compound, space group, theory, result
Mg₃Sn₅, Cmmm, r²SCAN, interband ε2 (3 eV) 9.8; interband ε2 (5 eV) 2.5
Cu₅Al, Cmmm, r²SCAN, interband ε2 (3 eV) 11; interband ε2 (5 eV) 6.3
Ho₃In₅, Cmcm, r²SCAN, interband ε2 (3 eV) 14; interband ε2 (5 eV) 8.0
EuYbSn, P6₃/mmc, r²SCAN, interband ε2 (0.5 eV) 25; interband ε2 (0.75 eV) 24; interband ε2 (1 eV) 18; interband ε2 (1.25 eV) 18; interband ε2 (1.5 eV) 17; interband ε2 (2 eV) 18
Mg₂Pt₅In, Pbam, r²SCAN, interband ε2 (3 eV) 12; interband ε2 (5 eV) 6.5
Ni₅SiS₂, I4/mmm, r2SCAN+rVV10, interband ε2 (0.5 eV) 48; interband ε2 (0.75 eV) 23; interband ε2 (1 eV) 32; interband ε2 (1.25 eV) 30; interband ε2 (1.5 eV) 35; interband ε2 (2 eV) 24
Sc₂IrPt₃Sn₄, P-4m2, r²SCAN, interband ε2 (0.5 eV) 32; interband ε2 (0.75 eV) 29; interband ε2 (1 eV) 26; interband ε2 (1.25 eV) 24; interband ε2 (1.5 eV) 28; interband ε2 (2 eV) 23
LaPdPt₂Si₂, P-3m1, r²SCAN, interband ε2 (3 eV) 9.0; interband ε2 (5 eV) 9.7
LaPd3PtB, P6/mmm, r²SCAN, interband ε2 (0.5 eV) 46; interband ε2 (0.75 eV) 30; interband ε2 (1 eV) 29; interband ε2 (1.25 eV) 34; interband ε2 (1.5 eV) 28; interband ε2 (2 eV) 22
SrNiPdSn₂, I-4m2, r²SCAN, interband ε2 (3 eV) 8.7; interband ε2 (5 eV) 6.7
Ti3AuO, Pm-3m, r²SCAN, interband ε2 (0.5 eV) 42; interband ε2 (0.75 eV) 42; interband ε2 (1 eV) 34; interband ε2 (1.25 eV) 32; interband ε2 (1.5 eV) 24; interband ε2 (2 eV) 21
FeRuRhSn, F-43m, r²SCAN, interband ε2 (0.5 eV) 9.5; interband ε2 (0.75 eV) 14; interband ε2 (1 eV) 14; interband ε2 (1.25 eV) 16; interband ε2 (1.5 eV) 23; interband ε2 (2 eV) 26
LiIrGe, P4/nmm, r²SCAN, interband ε2 (3 eV) 13; interband ε2 (5 eV) 6.4
Y₈Pt₃AsTe₄, R-3m, r2SCAN+rVV10, interband ε2 (3 eV) 10; interband ε2 (5 eV) 8.9
Zr₃Zn₂Ga₄, C2/m, r²SCAN, interband ε2 (0.5 eV) 57; interband ε2 (0.75 eV) 29; interband ε2 (1 eV) 23; interband ε2 (1.25 eV) 23; interband ε2 (1.5 eV) 23; interband ε2 (2 eV) 18
Ba₄CuZn, P4/mmm, r2SCAN+rVV10, interband ε2 (3 eV) 5.8; interband ε2 (5 eV) 3.3
Ti2AgN, R-3m, r²SCAN, interband ε2 (3 eV) 10; interband ε2 (5 eV) 7.4
Cu₇Si, Fm-3m, r²SCAN, interband ε2 (0.5 eV) 138; interband ε2 (0.75 eV) 62; interband ε2 (1 eV) 63; interband ε2 (1.25 eV) 25; interband ε2 (1.5 eV) 13; interband ε2 (2 eV) 12
Pd₂ZrTe₃, P2₁/m, r2SCAN+rVV10, interband ε2 (3 eV) 13; interband ε2 (5 eV) 6.5
Zr₅Sb₃Se, P6₃/mcm, r²SCAN, interband ε2 (3 eV) 12; interband ε2 (5 eV) 12
CsSe2, C2/c, r2SCAN+rVV10, interband ε2 (0.5 eV) 22; interband ε2 (0.75 eV) 13; interband ε2 (1 eV) 8.4; interband ε2 (1.25 eV) 4.9; interband ε2 (1.5 eV) 4.2; interband ε2 (2 eV) 5.2
La₂RuAg, Fm-3m, r²SCAN, interband ε2 (0.5 eV) 19; interband ε2 (0.75 eV) 29; interband ε2 (1 eV) 48; interband ε2 (1.25 eV) 24; interband ε2 (1.5 eV) 21; interband ε2 (2 eV) 21
Sc₃Cu₈Zn, R3m, r²SCAN, interband ε2 (3 eV) 12; interband ε2 (5 eV) 7.7
Y₃Ni₇Zn₂, R-3m, r²SCAN, interband ε2 (3 eV) 12; interband ε2 (5 eV) 6.4
Zr5Zn, Cmmm, r²SCAN, interband ε2 (0.5 eV) 102; interband ε2 (0.75 eV) 59; interband ε2 (1 eV) 54; interband ε2 (1.25 eV) 45; interband ε2 (1.5 eV) 33; interband ε2 (2 eV) 22
LiCeNi₄, F-43m, r²SCAN, interband ε2 (3 eV) 16; interband ε2 (5 eV) 8.0
CaLaPt8Ga2, P6/mmm, r²SCAN, interband ε2 (3 eV) 13; interband ε2 (5 eV) 5.8
CaPdAu₂, P4/mmm, r²SCAN, interband ε2 (3 eV) 10; interband ε2 (5 eV) 4.6
Mg6AuGa2, Immm, r²SCAN, interband ε2 (0.5 eV) 122; interband ε2 (0.75 eV) 73; interband ε2 (1 eV) 41; interband ε2 (1.25 eV) 27; interband ε2 (1.5 eV) 17; interband ε2 (2 eV) 6.2
BaCu₃As₂, C2/m, r²SCAN, interband ε2 (3 eV) 11; interband ε2 (5 eV) 7.9
Ti₂IrCu, P4/mmm, r²SCAN, interband ε2 (3 eV) 15; interband ε2 (5 eV) 13
Zr₄AuSnC₂, P-6m2, r²SCAN, interband ε2 (3 eV) 13; interband ε2 (5 eV) 10